ωB97X-D3(BJ) gives the gas-phase insertion RhH(CO)4 + GeH2 → Rh(GeH3)(CO)4 a Rh-H distance (broken bond, in the product) of 3.34 Å, a Rh-H Mayer bond order (broken bond, in the product) of 0.00, a Rh-Ge distance (new bond in the product) of 2.47 Å, a Rh-Ge Mayer bond order (new bond in the product) of 0.74, a Ge-H distance (new bond in the product) of 1.54 Å and a Ge-H Mayer bond order (new bond in the product) of 0.94. ωB97X-D3(BJ) predicts that the gas-phase ligand exchange Rh(C2H4)2(acac) + GeH4 → RhH(C2H4)2 + GeH3OC(CH3)(CHC(CH3)(O)) (acac: acetylacetonate) has a Rh-H distance (new bond in the first product) of 1.50 Å, a Rh-H Mayer bond order (new bond in the first product) of 0.97, a Hirshfeld charge on the Rh in the first product of 0.31 e, a Ge-O distance (new bond in the second product) of 1.83 Å, a Ge-O Mayer bond order (new bond in the second product) of 0.93 and a Hirshfeld charge on the Ge in the second product of 0.37 e.